Computed values

[DFT (LDA)] Ba-substituted perovskite SrTiO₃ (3 Ba on Sr sites per 4 formula units), lowest arrangement found, (001) film clamped to the lattice of SrRuO3, space group P4mm, pseudocubic axes a ≤ b (remark: not checked against measurements; for one orientation of the dopants): a-axis length = 3.864 Å, unit cell parameter b = 3.864 Å, lattice parameter c = 3.999 Å, formula-unit volume = 59.72 Å³, average cation–anion–cation bond angle between linked octahedra = 174.8 °
[r2SCAN+rVV10] initially bare Si(100), with buckled dimers (p(2×2)), after adsorbing 8.5 Cl per nm², removal of one surface atom as SiCl2(g), 1.18 nm² cell (remark: not checked against measurements; a rebuilt layer, which a real surface needn't reach; an upper bound): energy cost of removal at the easiest site found, with any ligands abstracted from the surface = 1.87 eV
[DFT (r2SCAN)] a-In–Ga–Zn–O with cation ratio In:Ga:Zn = 4:1:1, Ga atom (with a share of the trapped electrons; neighbours O at 1.91, 1.91 and 1.92 Å; nearest metal Zn at 2.44 Å; 2.84 Å from the defect) at interstitial H (charge -1; as a hydroxyl; nearest metals Zn at 2.3 Å, Ga at 2.5 Å, In at 2.5 Å, Zn at 2.7 Å and Ga at 2.8 Å) (remark: a learned potential made the glass; it may ionize in a larger cell; metals trap two of the electrons, and in HSE06 such forms are almost never as stable as charge +1): change in s-orbital occupation in the atomic sphere relative to the same atom in the defect-free structure = 0.14
[DFT (PBEsol)] Ca/Ti co-substituted wurtzite GaN with cation-site fractions of 8.33% Ca and 8.33% Ti, (0001) film at -2% biaxial strain, one quasi-random Ga40Ca4Ti4N48 cell (remark: the same calculation in r2SCAN+rVV10 missed its lab check): optical dielectric constant normal to the c-axis = 6.18, ε∞ (E ∥ c) = 6.58
[B2GP-PLYP-D3(BJ)//ωB97X-D3(BJ)] gas-phase dissociative ionization e⁻ + GaH(NEtMe) → Ga(NEtMe)⁺ + H + 2 e⁻ (remark: not checked against measurements): 0 K thermochemical threshold energy = 8.59 eV
[PBE0-D3(BJ)//ωB97X-D3(BJ)] the gas-phase dissociative ionization e⁻ + BeI → Be⁺ + I + 2 e⁻ (remark: not checked against measurements): 0 K thermochemical threshold energy = 11.56 eV
[r2SCAN + T-matrix and Boltzmann transport] wurtzite AlN (P63mc), Re on Al's site, neutral, 1e20 defects/cm³ (remark: this method missed its lab check): ⟨τph-def⁻¹⟩ at 2 THz (IFC perturbation only) = 0.55 ns⁻¹, ⟨τph-def⁻¹⟩ at 3 THz (IFC perturbation only) = 3.2 ns⁻¹, ⟨τph-def⁻¹⟩ at 4 THz (IFC perturbation only) = 12 ns⁻¹, ⟨τph-def⁻¹⟩ at 6 THz (IFC perturbation only) = 95 ns⁻¹, ⟨τph-def⁻¹⟩ at 8 THz (IFC perturbation only) = 86 ns⁻¹, ⟨τph-def⁻¹⟩ at 12 THz (IFC perturbation only) = 61 ns⁻¹
[DFT (PBEsol)] CuAl (C2/m), Cu interstitial, cell with β = 125° (remark: the same calculation in r2SCAN missed its lab check on diffusion in compounds; the path runs obliquely to this direction): a-axis diffusion barrier = 1.56 eV, sum of defect formation energy and migration barrier along a, stoichiometric crystal at 300 °C = 2.10 eV, migration barrier along c = 1.56 eV, c-axis diffusion activation energy Q, E_f + Em, stoichiometric composition at 300 °C = 2.10 eV
[r2SCAN+rVV10 on r2SCAN geometries] extra Mg atom in OSG (SiCOH) in which one quarter of the bridges are CH₂, Fermi level at mid-gap (remark: not checked against measurements; the glass is a bond-switching model; no lower charge was tried): minimum-energy charge state q = 0.00 e
[HSE06-D3(BJ)//r2SCAN+rVV10] a-Al₂O₃ slab with 7.2 surface OH per nm², reaction O-H* + MoO2Cl2 → O-MoO2Cl* + HCl at a full inhibitor layer of CF3C2H4SH (bound by CF3C2H4SH + OH* → C3H4SF3* + H2O; 2.7 per nm²), 1.11 nm² cell (remark: not checked against measurements; one patch of a glass that a learned potential made; the separated products may be too high; the slab has a lower form): ΔEr for non-interacting reactants going to non-interacting products = -0.63 eV
[ωB97M-V/C-PCM//B3LYP-D4] the aqueous cleavage of the B-O bond of B(OH)F-OSi(OH)3 (a cluster model of borosilicate glass) by HF with H3O⁺, 3 further explicit waters, etchant at 1 mol/L, its parts already together, associative path (remark: this method missed its lab check): ΔG of the reactant complex vs. separated reactants (25 °C) = 25.5 kJ mol⁻¹, first transition-state free energy with respect to infinitely separated reactants (boron–fluorine bond formation and hydrogen transfer, 25 °C) = 32.5 kJ mol⁻¹, relative free energy ΔG of the adduct IM1 at 25 °C (separated reactants taken as zero) = 20.3 kJ mol⁻¹, Gibbs free energy of the second transition state (H transfer) relative to the separated reactants at 25 °C = 28.0 kJ mol⁻¹, Gibbs energy ΔG of the 2nd intermediate (addition complex) relative to the infinitely separated reactants at 25 °C = 13.3 kJ mol⁻¹, relative Gibbs energy of the post-reaction complex (25 °C, separated reactants as zero) = 8.5 kJ mol⁻¹
[hybrid DFT (HSE06)] V_O in a-In-Zn-O (In:Zn = 2:1), mean over 9 sites with 3 In around the O site (remark: a learned potential made the glass; not checked against measurements; the RPA puts such levels lower in energy; leaves out sites that trap nothing; some of its traps are shallow in r2SCAN, and may ionise in a larger cell): (+2/0) charge transition level below the conduction band minimum, after any downhill hop in each charge state = -0.40 eV